[MACE-MPA-0 (machine-learned potential)] As2 Cu1 Ir1 La2 O2 in #115, -4.5% biaxial strain in the (001) plane: volume = 17.6 Å³ per atom
[optPBE-vdW] O4 Te3 U4 in #139, +4.5% uniaxial strain along [001], other dimensions held: largest spin moment on one atom = 2.483 μB
[PBEsol] Hf6 Rh1 Ru1 in #139 (remark: without LO-TO splitting): top optical phonon = 153 cm⁻¹
[r²SCAN] HfZr2Ni4As4 in Pm, on the lattice of HfZr2Pd4As4: calculated band gap = 0.00 eV